DFT results

When Cd3ZnO4 (space group Cmmm) is calculated with BLYP+D3, the compression modulus is 94 GPa.
When CoRuTa2Si2 (space group #166) is calculated with PBEsol, the compression modulus is 199 GPa.
When Sn2Sr3Ba3O2 (space group #166) is calculated with r2SCAN, the compression modulus is 44 GPa.
When AlIr3V2 (space group #123) is calculated with SevenNet-0 (machine-learned potential), the compression modulus is 236 GPa.
We ran PBEsol on Pt3Mn2Ti (space group #65) (remark: not the ground state) and found that its compression modulus is 185 GPa.
We ran PBEsol on FeCo3Ni12 (space group P4/mmm) and found that its compression modulus is 230 GPa.
When MgZn3Se3Te (space group R3m) is calculated with PBEsol, the compression modulus is 55 GPa.
We ran PBEsol on AlLa3O (space group #63) and found that its compression modulus is 61 GPa.
When Ni12Co2TiZr (space group #139) is calculated with LDA, the compression modulus is 232 GPa.
We ran SevenNet-l3i5 (machine-learned potential) on Cd2ZnAu6Mg3Ba3 (space group #5) and found that its compression modulus is 43 GPa.
We ran PET-OMat-S (machine-learned potential) on GaRhRuZr (space group #216) and found that its compression modulus is 184 GPa.
We ran PBEsol on Ti3Pt2NiSi3 (space group P3m1) and found that its compression modulus is 175 GPa.
We ran HSE06 on Cd2SiGeP4 (space group #82) and found that its compression modulus is 79 GPa.
When ZnMgCu7Ca3 (space group #160) is calculated with PBEsol, the compression modulus is 75 GPa.
When Bi4Pt2RbCs3 (space group #38) is calculated with PET-OMat-S (machine-learned potential), the compression modulus is 14 GPa.
When Zn5Hf4Ca (space group #123) is calculated with PBEsol, the compression modulus is 99 GPa.
When In3Al2P2As3 (space group Imm2) is calculated with PBEsol, the compression modulus is 67 GPa.
When PtBi2Se (space group R-3m) is calculated with PBEsol, the compression modulus is 82 GPa.
When Co2IrV2 (space group #127) is calculated with PET-OMat-S (machine-learned potential), the compression modulus is 234 GPa.
We ran PET-OMAD-S (machine-learned potential) on SnGeCSi5 (space group #16) and found that its compression modulus is 93 GPa.
We ran MACE-MPA-0 (machine-learned potential) on ZrMnAgS4 (space group #74) (remark: not the ground state) and found that its compression modulus is 68 GPa.
When PbLi2K2O4 (space group #12) is calculated with SevenNet-l3i5 (machine-learned potential), the compression modulus is 56 GPa.
When Be2Zn3SSe4 (space group I-4m2) is calculated with SevenNet-l3i5 (machine-learned potential), the compression modulus is 70 GPa.
When IrNi5 (space group P-62m) is calculated with PBEsol, the compression modulus is 246 GPa.
When Au4PdSc (space group #12) is calculated with PBEsol, the compression modulus is 164 GPa.
When Al3InAsP3 (space group #25) is calculated with GFN1-xTB (tight binding), the compression modulus is 68 GPa.
We ran PBEsol on CuNiMo (space group #187) and found that its compression modulus is 240 GPa.
We ran PET-MAD-S 1.6+D3(BJ) (machine-learned potential) on AgIn2SbTe2 (space group Cmc21) and found that its compression modulus is 35 GPa.
We ran PBEsol on In5Ni2Zr (space group #139) and found that its compression modulus is 103 GPa.
We ran PBEsol on CoIr2Ru2 (space group #160) and found that its compression modulus is 329 GPa.
When Zn2CdMgS4 (space group #121) is calculated with PET-OMAD-S (machine-learned potential), the compression modulus is 66 GPa.
We ran PBEsol on Ag2Pd6B (space group #225) and found that its compression modulus is 176 GPa.